Computed values

compound & space group & system & theory & remark & result \\
\hline
InNaRbKF6 & F-43m, cubic & - & DFT-PBEsol & doubtful: the cell and its end members may not have kept one structure & enthalpy of mixing ΔH_mix from the Fm-3m end members Rb2NaInF6 and K2NaInF6 0.634 meV per atom \\
ilmenite magnesium metastannate & - & - & BLYP & - & enthalpy of formation -2.2 eV/atom \\
CaYPd2 & P4/mmm & - & BLYP & - & density of states N(E) averaged over approximately EF ± 0.2 eV 0.500 states/eV per atom; mean Fermi speed 5.662 10⁵ m/s \\
AgScBaS2Te & Cmcm, orthorhombic & - & DFT-PBEsol & doubtful: the gap is so narrow that the bands may be inverted & hole effective mass (harmonic mean over directions) 0.345 m_e \\
InZn3 & I4/mmm, tetragonal & keeping the Pd3In lattice & WC & - & density of states N(E) averaged over approximately EF ± 0.2 eV 0.289 states/eV per atom \\
Cu3PdHg2 & P-3m1, trigonal & - & vdW-DF-cx & - & density of states N(E) averaged over approximately EF ± 0.4 eV 0.318 states/eV per atom \\
PbRhNb & F-43m, cubic & - & DFT-PBEsol & - & lowest zone-center optical phonon frequency (negative if imaginary) 162.5 cm⁻¹ \\
Al3NiCoRu & P3m1, trigonal & - & PET-OMat-S (machine-learned potential) & - & Voigt–Reuss–Hill shear modulus 87.64 GPa; E_VRH 225.9 GPa; c11 317.7 GPa; c12 118.2 GPa; c13 96.53 GPa; c33 348.6 GPa \\
BaO3 & Aea2, orthorhombic & P = 10 GPa & DFT-PBEsol & without LO-TO splitting & maximum zone-center phonon frequency (no LO-TO splitting) 953 cm⁻¹ \\
KMg4SbBi2 & P4/mmm, tetragonal & - & DFT-HSE06 & - & theoretical band gap 1.2 eV \\
Al2RuTi & F-43m, cubic & - & DFT-PBEsol & - & enthalpy of formation -0.6 eV/atom \\
AlCu4Ti & Cmmm, orthorhombic & - & r²SCAN+SOC & - & V/N 13 Å³ per atom \\